Computed values

An N atom (in C8H19N2OW; bonded to C and W) of the adsorbed product of the step O-W(NtBu)2(NMe2)* + H2O → O-W(NtBu)2(OH)* + HNMe2 (earlier: W(NtBu)2(NMe2)2 binds at O-H and loses NMe2 as HNMe2) on a-InGaZnO4 functionalized with OH at 6.9 groups/nm² (areal coverage of 0.86 per square nanometer) was studied in PBEsol ΔSCF on r2SCAN+rVV10 geometries (remark: its lab check passed, but had no case like this; one small patch, and a learned potential made the glass; the surface is metastable, as it has a lower form; the product may have lower forms), where its N 1s BE (vs. E_vac of the adsorbate-free surface, one-point calibration to experiment) equals 402.48 eV.
Within r2SCAN+rVV10, the reaction Si-O + NH3 → Si-NH2 + H-O of one molecule with one Si-O bond in amorphous phase of La2Si2O7 (at a 1.71 Å scissile bond chosen as representative, where the attacked silicon has 4 O ligands and the leaving oxygen binds 2 Si and 1 La at 88° and 127° to the bond) (remark: this method missed its lab check on reaction energies; a learned potential made the glass; other bonds change too; the search is unsure in glasses with a metal; includes a lasting rearrangement of the glass) is found to have a ΔE_rxn (vs. free molecule + empty glass, negative = favourable) of 1.07 eV.
A Ga atom (bonded to 5 O; 3.20 Å from the defect) at interstitial H (charge -1; as H on metal; nearest metals Ga at 1.6 Å, Ga at 1.7 Å, Ga at 2.7 Å, Ga at 3.1 Å and Ga at 3.1 Å) in amorphous In-Ga oxide (In:Ga = 1:5) was studied in LAK on r2SCAN geometries (remark: such values missed their lab check; a learned potential made the glass; usually not the lowest form at this charge), where its ⁷¹Ga C_Q equals 15.4 MHz.
SiH3Cl(ads) → SiH3(ads) + Cl(ads) on Si-terminated IrSi(011), axes b < a < c, at an Ir precoverage of 19.1 nm⁻² (lateral cell area: 1.57 nm²) was studied in rev-vdW-DF2 (remark: this method missed its lab check on clean surfaces' barriers; it may split as it lands; the path may rise further; only an estimate, as no saddle converged; a reactant or product has no intact minimum; further bonds break past the saddle), where its activation barrier relative to the adsorbed reactant equals 0.19 eV.
The point defect Be_{B} in h-boron nitride (at the measured lattice, charge 0, spin 1/2, about C2v symmetry, nucleus: N with 3 B at 1.44 to 1.47 Å, 4.45 Å from the atom with the most spin) was studied in DD-PBE0 on HSE06 geometries, where its isotropic hyperfine parameter A_iso of ¹⁴N equals 2.60 MHz, its nitrogen-14 anisotropic hyperfine parameter (A∥ − a)/2 equals 2.94 MHz and its N↑ − N↓ in the atom's Voronoi cell equals 0.056 electrons.
the aqueous cleavage of the Ge-Ge bond of GeH(GeH3)2-GeH3 (a cluster model of germanium) by acid hydrolysis with H3O⁺ (3 further explicit waters, etchant at 1 mol/L, dissociative path) was studied in PBE0-D3(BJ)/SMD//B3LYP-D4 (remark: this method missed its lab check), where its Gibbs free energy of the reactant complex relative to the separated reactants at 25 °C equals 27.1 kJ mol⁻¹, its Gibbs energy of the first transition state relative to the separated reactants (Ge-Ge breaks and H transfer, 25 °C) equals 187.3 kJ/mol, its relative Gibbs free energy of the intermediate at 25 °C (bond broken and not replaced, separated reactants = 0) equals 143.2 kJ mol⁻¹ and its ΔG of the product complex vs. separated reactants (25 °C) equals 61.3 kJ mol⁻¹.
A C atom (bonded to H and 2 C, and to Ru of the surface; one of 4 alike) of intact adsorbed CpH on clean RuAl(110) slab (areal coverage of 1.00 per square nanometer) was studied in PBEsol ΔSCF on r2SCAN+rVV10 geometries (remark: not checked against measurements), where its core-level C 1s binding-energy shift (relative to C bonded to H and 2 C in gaseous CpH, a mean over 4 such atoms, after adding the adsorbate-free surface's work function) equals -1.62 eV.
Within hybrid DFT (HSE06), Ge_2O≡Ge dangling bond near the Ge(001)/GeO2 interface (0.9 Å into the Ge from interface 1, total charge 0, reaction: among the atoms of Ge-H + HCl, a step that breaks Ge-H and O-H and forms Ge-Cl and H-H) (remark: one path at one site in one model; a more direct path may be much lower; the products have a lower arrangement; not checked against measurements) is found to have an E_TS − E_FS of 0.14 eV.
tetragonal (P42/nmc) Hf0.75Zr0.25O2 with Ca on 6.25% of the cation sites and compensating vacancies on 3.12% of the O sites (stress-free, one quasi-random Hf23Zr7Ca2O62 cell) was studied in r2SCAN+rVV10 (remark: the tetragonal cell is distorted, and is tetragonal only on average), where its effective number of nearest neighbors of Ca equals 6.7, its average bond length of Ca equals 2.359 angstrom, its effective number of nearest neighbors of Hf equals 6.7, its average bond length of Hf equals 2.132 angstrom, its effective number of nearest neighbors of Zr equals 6.8 and its average bond length of Zr equals 2.155 angstrom.
Within HSE06 (partly with r2SCAN force constants) + T-matrix and Boltzmann transport, the point defect Ca_{C} in diamond (carbon) (q = +2, S = 2/2, without phonon–carrier scattering, n_def = 1×10²⁰ cm⁻³) (remark: the same calculation in r2SCAN missed its lab check on dopants that give free carriers; leaves out scattering by the defect's spin or reorientation; may not be converged in the phonon mesh; rough, as its spin state depends on the k-points) is found to have a lattice thermal conductivity reduction at 300 K of 81 % and an increase in inverse thermal conductivity at 300 K of 1.6 m K/kW.
Ru in place of one Si atom 0.4 Å below the Sc-terminated ScSi(010) surface (axes c < a < b) was studied in rev-vdW-DF2 (remark: this method missed its lab check on pure metals), where its substitution energy E_sub (Ru on the Si site, elemental solid reference states) equals 1.16 eV.
The recoil ejection of SiBr from the surface of Si(100)-(2×1), with one H on each dimer atom, then modified (H replaced by Br: 1.7 per nm²) (kick along the outward normal to the group SiBr as a whole, which has 3 Si-Si bonds to the surface and whose Si lies 2.08 Å below the highest atom, 1.18 nm² cell at 0 K, one trajectory after a recoil of 19.06 eV, the departing fragment being the kicked atoms with any ligands that hung on them, less any that have broken away) was studied in r2SCAN molecular dynamics, where its rise of the leaving fragment at t = 72.09 fs equals 3.52 angstrom, its rise of the leaving fragment at t = 85.89 fs equals 4.07 angstrom and its rise of the leaving fragment at t = 98.18 fs equals 4.55 angstrom.